DFT-LDA run on Y-Sn compound YSn3 (Fm-3m), under 1 GPa pressure finished: D(E) averaged from about 0.2 eV below to about 0.2 eV above E_F = 0.711 states/eV per atom, average Fermi velocity = 6.078 10⁵ m/s
PBE+D3(BJ) run on aluminum chloride (AlCl3) (C2/m), +1.5% biaxial (001) strain at constant perpendicular cell length finished: energy relative to the unstrained structure = 2.891 meV/atom, mean biaxial stress (tension positive) = 1.343 GPa